With r2SCAN+rVV10, we obtain for bromine replacing sulfur (Br_{S}) (site 3 of 3) in ordered WS1.5Te0.5 (space group P3m1) (on 1 of 12 sublattice sites) a calculated widest gap near the Fermi level of 0.373 eV and a calculated gap between filled and empty levels of 0.000 eV.
With DFT-LDA, we obtain for a nanosheet of Ge2MnTe4 (space group R3m) (1L) (remark: doubtful: it includes the strain energy of another functional's geometry) a formation energy of 0.01 eV/atom.
With PET-OMat-S+D3(BJ) (machine-learned potential), we obtain for the (100) surface of Ag2S (space group Cmcm) (4.6 Å film) a surface energy of 0.56 J/m2.
With PBE+D3(BJ), we obtain for a nanosheet of 4H-SnS2 (1L) a cleavage energy of 0.32 J/m2.
With DFT (r2SCAN), we obtain for Cr5W2 (space group C2/m) a volume of 12.8 Å³/atom.
Calculations on the (11-20) surface of RhCo (space group R-3m) (4.0 Å film) with DFT (PBE) yield a density of states within about 0.2 eV of the Fermi level of 1.620 states/eV per atom, a spin polarisation near the Fermi level of -33.74 % and a largest spin moment on one atom of 2.091 μB.
Experiment gives bulk GaAs (sphalerite, F-43m) a band gap of 1.43 eV (at Γ). Calculations on the SC16 GaAs(001) surface (t_film = 7.1 Å) with DFT-LDA yield a calculated smallest direct gap of 1.520 eV.
With DFT (PBE), we obtain for FeB-type NiY (space group Pnma) (remark: doubtful: it includes the strain energy of another functional's geometry) a formation energy of -0.44 eV/atom.
Calculations on the PdTiSi2(010) surface (space group Pmc21) (t_film = 14.3 Å) with optB88-vdW (remark: doubtful: it includes the strain energy of another functional's geometry) yield a surface energy of 1.52 J/m2.
Calculations on a neutral vacant bismuth site (Va_{Bi}) in a sheet of BiSbSe3 (20-site supercell) with DFT-LDA (remark: doubtful: the moment doesn't fit the electron count, so bands are partly filled on this k-mesh) yield a net spin moment of the cell of 0.776 μB and a largest spin moment on one atom of 0.184 μB.
Calculations on nickel replacing cadmium (Ni_{Cd}) in CdPt6Li (space group P4/mmm) (on 1 of 4 sublattice sites) with DFT (r2SCAN) (remark: doubtful: it includes the strain energy of another functional's geometry) yield a substitution energy of 0.70 eV.
Calculations on the B82-AlZr2(11-20) surface (t_film = 7.3 Å) with DFT (PBE) yield a density of states within about 0.2 eV of the Fermi level of 1.282 states/eV per atom.